First-principles data

HSE06 predicts that Ba on Hf's site in monoclinic HfO2 (space group P21/c) (remark: the host may rearrange around Ba_Hf(+1); a lower state of Ba_Hf(+1) may be missing) has a μ_spin(q = +1) of 1 μ_B.
HSE06 gives the Al_Zr–Mg_Zr pair in monoclinic O₂Zr (remark: the host may rearrange around Al_Zr–Mg_Zr(+1)) a μ_spin(q = +1) of 2 μ_B.